Within PBE, triclinic CdSnSiGeO7 in P1 is found to have an energy of mixing from CdSnGe2O7 and CdSnSi2O7 in the C2 structure of 2.185 meV/atom.